Hf3Ti3CoSb2 (space group P-62m) was studied in LDA, where its D(E) averaged from about 0.4 eV below to about 0.4 eV above EF equals 0.848 states/eV per atom. Within HSE, Ti3TaC2 (space group P63/mmc) is found to have a D(E) averaged from about 0.4 eV below to about 0.4 eV above EF of 0.453 states/eV per atom. A neutral Ca vacancy in CaNi3O4 (space group Pm-3n) (32-atom cell) was studied in r²SCAN, where its D(E) averaged from about 0.4 eV below to about 0.4 eV above EF equals 0.272 states/eV per atom, its spin polarization near EF equals -18.58 %, its net spin magnetic moment per cell equals 3.137 μ_B and its highest spin moment of any atom equals 0.311 μ_B. Within r²SCAN, an Ag-for-Au substitution in monoclinic AuMn2CrN (space group #3) (1 out of 6) is found to have a D(E) averaged from about 0.4 eV below to about 0.4 eV above EF of 0.386 states/eV per atom, a spin polarization near EF of 1.62 %, a net spin magnetic moment per cell of 0.162 μ_B and a highest spin moment of any atom of 3.583 μ_B. Within AM05, tetragonal Al7AuSr2 (space group #99) is found to have a D(E) averaged from about 0.4 eV below to about 0.4 eV above EF of 0.310 states/eV per atom. B substituting for Si (site 2 of 2) in ZrNb2Si2C5 (space group P3m1) (1 in 8) was studied in GGA-PBEsol, where its D(E) averaged from about 0.4 eV below to about 0.4 eV above EF equals 0.277 states/eV per atom. Within BEEF-vdW, a neutral Ge antisite on the Cu site (12-fold site) in trigonal Cu4Ti3Ge2 (space group #157) (supercell of 27 atoms) is found to have a D(E) averaged from about 0.4 eV below to about 0.4 eV above EF of 0.616 states/eV per atom. The neutral Cu vacancy in hexagonal CuYSi (space group #194) (supercell of 24 atoms) was studied in r2SCAN+D3(BJ)-ATM, where its D(E) averaged from about 0.4 eV below to about 0.4 eV above EF equals 0.369 states/eV per atom. rhombohedral Mo3CrNb2 (space group #166) was studied in r²SCAN, where its D(E) averaged from about 0.4 eV below to about 0.4 eV above EF equals 1.021 states/eV per atom and its E_mix (ref. NbCr2 and NbMo2, both Fd-3m) equals 17.32 meV atom⁻¹. Within MS-B86bl, a Bi-for-Se substitution (next to 2 Ti and 1 Zr) in monoclinic ordered Zr0.5Ti0.5Se2 (space group #10) (1 out of 16) is found to have a D(E) averaged from about 0.4 eV below to about 0.4 eV above EF of 0.340 states/eV per atom. Within BLYP, tetragonal ZnTiSc2N (space group #123) is found to have a D(E) averaged from about 0.4 eV below to about 0.4 eV above EF of 0.628 states/eV per atom. Within BEEF-vdW, O substituting for C in Nb2C (space group P-3m1) (1 in 9) is found to have a D(E) averaged from about 0.4 eV below to about 0.4 eV above EF of 0.467 states/eV per atom. The neutral Pt vacancy (site 2 of 4) in tetragonal AgPt9V2 (space group #123) (supercell of 24 atoms) was studied in GGA-PBEsol, where its D(E) averaged from about 0.4 eV below to about 0.4 eV above EF equals 0.971 states/eV per atom, its spin polarization near EF equals 15.03 %, its net spin magnetic moment per cell equals 0.915 μ_B and its highest spin moment of any atom equals 0.309 μ_B. Hg substituting for Ga in Hf2GaAs3 (space group P-4m2) (1 in 8) was studied in HLE17, where its D(E) averaged from about 0.4 eV below to about 0.4 eV above EF equals 0.385 states/eV per atom. Within HSE, the neutral Pt vacancy in monoclinic AgPt2Mo9 (space group #10) (supercell of 24 atoms) is found to have a D(E) averaged from about 0.4 eV below to about 0.4 eV above EF of 0.633 states/eV per atom. An In-for-Sb substitution in trigonal IrHf6Sb2 (space group #157) (1 out of 6) was studied in r²SCAN, where its D(E) averaged from about 0.4 eV below to about 0.4 eV above EF equals 0.640 states/eV per atom. Within BEEF-vdW, Se substituting for B in Hf4In2BN (space group P-3m1) (1 in 4) is found to have a D(E) averaged from about 0.4 eV below to about 0.4 eV above EF of 0.378 states/eV per atom. Within HSE03, trigonal ReTaSi (space group #157) is found to have a D(E) averaged from about 0.4 eV below to about 0.4 eV above EF of 0.483 states/eV per atom. A neutral Ge-on-Ni antisite in PdNiGe (space group P4/nmm) (24-atom cell) was studied in HSE, where its D(E) averaged from about 0.4 eV below to about 0.4 eV above EF equals 0.341 states/eV per atom. In3As2Sb (space group P-3m1) was studied in LDA, where its D(E) averaged from about 0.4 eV below to about 0.4 eV above EF equals 0.485 states/eV per atom. Zr4N3 (space group R3m) was studied in LDA, where its D(E) averaged from about 0.4 eV below to about 0.4 eV above EF equals 0.467 states/eV per atom. A B-for-C substitution (site 4 of 4) in rhombohedral Ta4Hf3C7 (space group #166) (doped with 14.3% boron) was studied in r²SCAN, where its D(E) averaged from about 0.4 eV below to about 0.4 eV above EF equals 0.240 states/eV per atom. A Ta-for-Nb substitution in cubic V4NbTi (space group #216) (1 out of 4) was studied in r2SCAN+SOC, where its D(E) averaged from about 0.4 eV below to about 0.4 eV above EF equals 1.667 states/eV per atom. Within r²SCAN, the neutral Cs vacancy (3-fold site) in triclinic CdAuCs2O (space group #2) (supercell of 30 atoms) is found to have a D(E) averaged from about 0.4 eV below to about 0.4 eV above EF of 0.143 states/eV per atom. monoclinic CuAu2Ag7 (space group #6) was studied in HSE, where its D(E) averaged from about 0.4 eV below to about 0.4 eV above EF equals 0.215 states/eV per atom. cubic Pd3YS4 (space group #223) was studied in LDA, where its D(E) averaged from about 0.4 eV below to about 0.4 eV above EF equals 0.290 states/eV per atom. cubic Cu4PtTi (space group #216) was studied in WC, where its D(E) averaged from about 0.4 eV below to about 0.4 eV above EF equals 0.506 states/eV per atom. Sc5Ti3N8 (space group R-3m) was studied in mBEEF, where its D(E) averaged from about 0.4 eV below to about 0.4 eV above EF equals 0.263 states/eV per atom. Within HSE, a Ga-for-Al substitution in tetragonal AlIn2Zr (space group #139) (1 out of 9) is found to have a D(E) averaged from about 0.4 eV below to about 0.4 eV above EF of 0.269 states/eV per atom. Within WC, tetragonal Cu2PtRh (space group #123) is found to have a D(E) averaged from about 0.4 eV below to about 0.4 eV above EF of 1.369 states/eV per atom. Within r2SCAN+rVV10, a Cr-for-As substitution in famatinite-type Cu3AsSe4 (1 out of 4) is found to have a D(E) averaged from about 0.4 eV below to about 0.4 eV above EF of 0.421 states/eV per atom, a spin polarization near EF of 6.19 %, a net spin magnetic moment per cell of 2.043 μ_B and a highest spin moment of any atom of 2.723 μ_B. Within mBEEF, an In-for-Ga substitution in tetragonal Ga2Rh3V (space group #123) (1 out of 8) is found to have a D(E) averaged from about 0.4 eV below to about 0.4 eV above EF of 0.579 states/eV per atom.